Calculated properties

1. OH-terminated α-cristobalite SiO2(101) with 4.9 single Si-OH groups per nm², band of the Mo-Cl stretch of Cl bonded to Mo (one mode per cell) at the reacting site before the step O-MoCl3(OH)* + H2O → O-MoCl2(OH)2* + HCl (earlier: MoCl5 binds at O-H and loses Cl as HCl, then H2O replaces the grafted group's Cl with OH, releasing HCl), 1.6 nm² cell: rev-vdW-DF2 average length of the stretching bonds 2.273 Å